Calculated properties

Crystal	Space group	Method	Remark	Bulk modulus [GPa]	expt.
S5 Se3 V2 W2	P3m1	rVV10	-	52	-
Li6P2Te7Se	Pm	PET-OMat-S (machine-learned potential)	-	20	-
Au1 Hf2 N1 Zr1	P4/mmm	hybrid DFT (HSE06)	-	181	-
Co2AgCu3	P3m1	DFT-PBEsol	-	171	-
Al6 Co1 Fe1 Ru4	Amm2	PET-OMat-S (machine-learned potential)	not the ground state	182	-
Cd1 Se3 Te2 Zn4	Imm2	DFT-PBEsol	-	56	-
Ba3ZnInGe2	C2/c	PET-MAD-S 1.6 (machine-learned potential)	-	35	-
calcium metasilicate	Cmcm	MACE-MPA-0 (machine-learned potential)	-	187	CaSiO3 (perovskite, Pm-3m): bulk modulus = 232 GPa (298 K, isothermal)
MgPtAgGa	F-43m	PET-OMAD-S (machine-learned potential)	-	116	-
MgSnPb3Se5	Cm	SevenNet-l3i5 (machine-learned potential)	-	46	-
Ba1 Ge2 Sn2	I4/mmm	DFT-PBEsol	-	46	-
Mg3 Pt1 Ru2 Sn3	P-62m	SevenNet-0 (machine-learned potential)	-	100	-
Cr1 N1 Ta1	P31m	DFT-PBEsol	-	298	-
SrCaCuN	Cmcm	PET-OMat-S (machine-learned potential)	-	43	-
Mg1 Sc1 Zn3	Cmcm	DFT-PBEsol	-	73	-
B1 C1 Ga2 Nb4	P-31m	SevenNet-l3i5 (machine-learned potential)	-	170	-